Formula  Space group  Case  Functional  Remark  Result
Ca2Rh2Hg  Immm  with the lattice vectors of Ca2Rh2Zn  HSE06 hybrid DFT  without LO-TO splitting  ω_max(Γ) 235 cm^-1
C54-titanium disilicide  -  +2% (010) biaxial strain, out-of-plane dimension fixed  HSE06 hybrid DFT  -  density of states within about 0.2 eV of the Fermi energy 0.296 states/eV per atom
BaSr2CaSe4  Cmmm  -  SCAN+rVV10  -  directionally averaged hole effective mass (harmonic mean) 0.464 m₀; formation energy referenced to the Cmmm phases of Ba3CaSe4 and Sr3CaSe4 -3.552 meV atom⁻¹
CsGaSe2  C2/c  -  evGW@r2SCAN  -  calculated E_gap 4.73 eV
SiH3Br (silyl bromide)  Cmc2_1  4 GPa  DFT-LDA  -  calculated E_gap 3.35 eV
Ba2RuAlO6  Fm-3m  [110], [001] shear strain component = +3%  v2-sregTM  not the ground state  calculated E_gap 0.24 eV
ordered AlP0.8As0.2  I-4m2  -  TASK  -  calculated E_gap 2.39 eV
CuAgS4O10  P-1  -  rVV10  -  compression modulus 18 GPa
Ca2MgNP  P4/mmm  -  SCAN  -  formation energy from the elements -1.11 eV/atom
Sc4P3N  Pm-3m  -  PET-OMat-S (machine-learned potential)  -  Debye temperature (elastic) 564.3 K
HfNb2N  P4/nmm  -  r2SCAN+SOC  doubtful: the average over energy may be far from the value at the Fermi level itself, and can even change the other way  density of states within about 0.2 eV of the Fermi energy 0.758 states/eV per atom
LiCa2BiO  P4/mmm  -  r2SCAN+D3(BJ)  -  directionally averaged hole effective mass (harmonic mean) 0.119 m₀
Pb4Cd2S3Se3  C2/m  +2.25% uniaxial strain along [010]  HSE06 hybrid DFT  -  calculated E_g^dir 1.036 eV; strain energy 2.765 meV atom⁻¹; uniaxial tensile stress (negative in compression) 1.514 GPa
MgScCu2  P6_3/mmc  -  MS-B86bl  -  formation energy from the elements -0.20 eV/atom
NiCo2Pt  P4/mmm  -  HSE06 hybrid DFT  -  elastic constant C13 122.3 GPa; elastic constant C33 258.7 GPa; elastic constant C44 107.1 GPa; largest single-site spin moment (m_max) 2.284 Bohr magnetons; Poisson's ratio from the Hill-averaged bulk and shear moduli 0.282; longitudinal sound velocity v_l (polycrystalline) 4.692 km s⁻¹
CaSiF6  Fm-3m  -  r2SCAN-L  -  volume 15.2 A^3/atom
YCuP  P-6m2  -  r2SCAN meta-GGA  -  ab-plane electron-phonon resistivity at room temperature 29.00 micro-ohm cm; phonon resistivity ρ_ph parallel to c at room temperature 39.76 micro-ohm cm; total EPC strength λ 0.392; mean free path of electrons at room temperature 5.322 nm
Ba3SeTe2  P-3m1  -  DFT (PBEsol)  -  formation energy from the elements -1.86 eV/atom
La2PtS  R-3m  -  r2SCAN+SOC  -  density of states within about 0.2 eV of the Fermi energy 0.603 states/eV per atom; Fermi-surface average of v_F 2.274 10⁵ m/s
BaSrLa4Ca2O10  I422  -  r2SCAN meta-GGA  -  conduction-band effective mass 0.79 m₀
Cu2SiSe3  Imm2  -  DFT (PBEsol)  -  density of states within about 0.2 eV of the Fermi energy 0.105 states/eV per atom; modulus of rigidity (Hill average) 30.03 GPa; polycrystalline Young's modulus (Hill) 79.55 GPa; Poisson's ratio from the Hill-averaged bulk and shear moduli 0.325; longitudinal sound velocity v_l (polycrystalline) 4.652 km s⁻¹; v_t (polycrystal) 2.371 km s⁻¹
V2GeN  P6_3/mmc  with the lattice vectors of Ti2GeN  MS-PBEl  -  density of states within about 0.2 eV of the Fermi energy 0.985 states/eV per atom
InAl2P3  I-4m2  +1% biaxial strain in the (001) plane  DD-PBE0  -  calculated E_g^dir 2.396 eV
V3Fe  Pm-3n  -  WC  -  density of states within about 0.2 eV of the Fermi energy 0.790 states/eV per atom